compound, symmetry, method, shear modulus [GPa], Young's modulus [GPa], Poisson ratio, density [g/cm³], hydrostatic bulk modulus [GPa], universal anisotropy index
Ti5GeSi2, "I4/mcm, #140", DFT-r2SCAN, 90.4, 223, 0.23, 4.91, 136, 0.30